DFT results

anatase TiO2 (I41/amd), N on O's site, net spin 1 μB at charge +4 and 2 μB at charge +3, in a metastable form at charge +4 by HSE06 (remark: it has rearranged away from the named sites; one charge is never the lowest (negative U)) => trap level Et − Ev (4+/3+) 2.36 eV, trap depth Ec − Et (4+/3+) 1.31 eV
ZrHfO4 (Pc, No. 7), O vacancy defect paired with Y incorporated on the Zr sublattice, O position, neighbour shell 1 Hf + 2 Zr averaging 2.11 Å, spin moment 0 μB at q = +1, 1 μB at q = 0 by HSE06 => trap level Et − Ev (+/0) 3.89 eV, trap depth Ec − Et (+/0) 1.73 eV
cubic In2O3, Cd incorporated on the In sublattice, 6-fold O-coordinated In site, mean distance 2.19 Å, total magnetic moment 1 μB for q = 0 and 0 μB for q = -1 by HSE06 => trap level Et − Ev (0/-) 0.88 eV, trap depth Ec − Et (0/-) 1.73 eV
cubic diamond (C), H interstitial paired with a lattice vacancy, net magnetization 0 μB (q = +1), 1 μB (q = 0) by r2SCAN (remark: may be a broken-symmetry spin state; this method missed its lab check) => trap level Et − Ev (+/0) 0.22 eV, trap depth Ec − Et (+/0) 4.14 eV
isolated Sn atom dissolved interstitially in an amorphous Si-rich SiN:H dielectric (H atomic fraction 13%), mean over the most stable site of each cell by DD-PBE0 on r2SCAN geometries (remark: not checked against measurements; the glass is a bond-switching model; a charge between them is left out, as it didn't stay on the guest) => trap level Et − Ev (4+/2+) 0.06 eV
zinc blende GaSb (F-43m, No. 216), O incorporated on the Sb sublattice, net spin moment: 1 μB for charge 0, 0 μB for charge -1, metastable defect configuration for charge -1 by HSE06 (remark: one charge is never the lowest (negative U)) => trap level Et − Ev (0/-) 0.51 eV, trap depth Ec − Et (0/-) 0.26 eV
monoclinic ZrO2 (P21/c, No. 14), Ta incorporated on the Zr sublattice paired with N incorporated on the O sublattice, lowest formation energy configuration for each q by HSE06 (remark: its two charges lie on unlike sites or axes; not checked against measurements) => trap level Et − Ev (0/-) 4.97 eV, d(ET − EV)/dp, 0/-1 level 15 meV/GPa, shift per unit pressure of the (0/-1) trap depth measured from the conduction band edge, EC − ET -19 meV/GPa
Si2CN4 (Aea2, No. 41), Ga incorporated on the Si sublattice by DD-RSH-CAM (remark: the carriers may be the host's own; a charge may not be stable; this method missed its lab check) => trap level Et − Ev (+/0) 0.91 eV, trap depth Ec − Et (+/0) 6.54 eV